Crystal & System & Method & Remark & Result \\
\hline
gas-phase silylation TS for NbI$_5$ + SiHCl$_3$ → Nb(SiCl$_3$)I$_4$ + HI & singlet pathway & ωB97X-D3(BJ) & - & length of the breaking Nb–I bond 3.32 angstrom; Mayer bond order of the breaking Nb–I bond 0.44; length of the breaking H–Si bond 1.92 angstrom; Mayer bond order of the breaking H–Si bond 0.13; length of the developing niobium–silicon bond 2.69 angstrom; Mayer bond order of the forming Nb-Si bond 0.78 \\
bare a-HfO$_2$ modified by 2:1 Br-for-O replacement (2.5/nm²) & recoil ejection of HfBr from the surface, kick away from the surface along its normal, on HfBr as a whole incl. bridging ligands, 3 Hf-O, 3 Hf-Br and 1 Br-Hf anchoring bonds, Hf 1.62 Å below the topmost atom, 1.19 nm² cell, 0 K & DFT-r2SCAN & a learned potential made the glass & mean partial charge from Bader analysis on the bromine attached to it before momentum transfer -0.63 e; mean partial charge from Bader analysis on the hafnium attached to it before momentum transfer 2.60 e; mean partial charge from Bader analysis on the oxygen attached to it before momentum transfer -1.30 e \\
clean GaSb (110) facet & reaction Mg (adatom) + Ga (top layer) → Mg (top layer) + Ga (adatom) (an adatom's exchange into the top layer), in-plane supercell area 1.58 nm² & HSE06-D3(BJ)//r2SCAN+rVV10 & not checked against measurements & E$_{act}$, greatest rise from an energy minimum to a first-order saddle point 0.78 eV; reverse barrier (largest rise from a minimum to a saddle) 0.64 eV \\
amorphous ternary oxide containing gallium and zinc in a mole ratio of 1 to 2 & O atom (bonded to 2 Ga and 2 Zn; 2.52 Å from the defect) at an O vacancy with one H 3.9 Å away (charge -1; as H on metal; the missing O was bonded to 1 Ga and 3 Zn; the metals nearest to the vacant site are Zn at 1.5 Å, Zn at 1.6 Å, Zn at 1.8 Å, Zn at 2.0 Å and Zn at 3.3 Å) & HSE06 on r2SCAN geometries & such values missed their lab check; a learned potential made the glass; metals trap two of the electrons, and in HSE06 such forms are almost never as stable as charge +1 & ¹⁷O NMR quadrupolar coupling parameter C_Q -2.94 MHz \\